Simulation summary

1. InGaZnO4 (amorphous), Zn atom (bonded to 5 O; 3.60 Å from the defect) at an O vacancy holding one H (charge -1; as H on metal; the missing O was bonded to 3 In and 1 Ga; nearest metals Ga at 1.5 Å, Zn at 1.9 Å, Ga at 2.2 Å, Zn at 3.2 Å and Ga at 3.3 Å): r2SCAN (remark: not checked against measurements; a learned potential made the glass; metals trap two of the electrons, and in HSE06 such forms are almost never as stable as charge +1; without the cell's charged background, about 0.2 eV higher per unit of positive charge; with the core hole its sign may differ) initial-state Zn 1s binding-energy shift (relative to its element's mean in the defect-free film) 0.10 eV, initial-state Zn 1s binding-energy shift (relative to the same atom without the defect) 0.03 eV